[DFT (r2SCAN)] Mg3Pt3Zn2 (Immm): atomic volume = 15.2 Å³/atom
[DFT (r2SCAN)] Zr2Ru5AlB2 (P4/mbm): atomic volume = 13.3 Å³/atom
[DFT (r2SCAN)] HfZrTiPd4As4 (Pm): atomic volume = 17.7 Å³/atom
[DFT (r2SCAN)] Fe3Rh4In (P4/mmm): atomic volume = 14.2 Å³/atom